Se4 Sr1 (Cmmm) was studied in DFT-HSE06 (remark: doubtful: it relaxed to a cell whose proportions differ from the given one's by over 8%), where its bulk modulus equals 9 GPa.
Within PET-OMAD-S (machine-learned potential), Rh5Zn (Cmmm) is found to have a bulk modulus of 238 GPa.
Within SevenNet-l3i5 (machine-learned potential), Ca3 Mg1 N4 Rh4 (I4/mmm) is found to have a bulk modulus of 95 GPa.
Se1 Te3 W1 Zr1 (P3m1) was studied in rVV10, where its bulk modulus equals 37 GPa.
Within DFT-PBEsol, Al2 Cu1 Nb1 (P4/mmm) is found to have a bulk modulus of 147 GPa.
Within SevenNet-l3i5+D3(BJ) (machine-learned potential), Ge1 Nb1 Rh1 (F-43m) is found to have a bulk modulus of 181 GPa.
Within GAM, ordered Ta0.5Nb0.5As2 (Cm) is found to have a bulk modulus of 107 GPa.
ordered Sr3Sn0.5Ge0.5O (Fm-3m) was studied in DFT-PBEsol, where its bulk modulus equals 50 GPa.
Within r²SCAN+D3(BJ), Ga1 Sb3 Se4 Te2 (Cm) is found to have a bulk modulus of 28 GPa.
As1 S4 Sc4 (I4/m) was studied in SevenNet-0 (machine-learned potential), where its bulk modulus equals 74 GPa.
CsRbTe (P42/mmc) was studied in DFT-PBEsol, where its bulk modulus equals 12 GPa.
Be2 P4 Pb1 Si1 (I-4) was studied in PET-OMat-S (machine-learned potential), where its bulk modulus equals 75 GPa.
Ag1 Ni1 Pt1 Ta1 (I-4m2) was studied in PET-OMat-S (machine-learned potential), where its bulk modulus equals 203 GPa.
Within DFT-PBEsol, ordered Ta1.5Nb1.5Pt (Pmm2) is found to have a bulk modulus of 233 GPa.
Within DFT (LDA), Hg1 Se2 Sn1 (P6_3mc) is found to have a bulk modulus of 35 GPa.
Within DFT-PBEsol, Al6 Cu2 Pt3 Ru1 (I4mm) is found to have a bulk modulus of 173 GPa.
ScPd4InGa2 (P4/mmm) was studied in MACE-MPA-0 (machine-learned potential), where its bulk modulus equals 123 GPa.
Cd1 Hg2 Se6 Zn3 (P3m1) was studied in Stillinger-Weber (force field), where its bulk modulus equals 60 GPa.
Al1 O4 P1 (I-4) was studied in MACE-MPA-0 (machine-learned potential), where its bulk modulus equals 23 GPa. In the lab, Al1 O4 P1 (berlinite, P3121) shows a bulk modulus of 36 GPa (single crystal, isothermal, pressure derivative assumed 4, static compression).
Within DFT (LDA), AgInCl3Br (P1) is found to have a bulk modulus of 15 GPa.
Al6 Pt1 Si2 (P-62m) was studied in DFT-PBEsol, where its bulk modulus equals 105 GPa.
Al1 Ga1 In1 N4 Y1 (Pm) was studied in DFT-PBEsol, where its bulk modulus equals 143 GPa.
Within DFT-HSE06, In1 Ni2 Sb1 (P-6m2) is found to have a bulk modulus of 120 GPa.
Within DFT-r2SCAN, HfPtAg (I4mm) is found to have a bulk modulus of 163 GPa.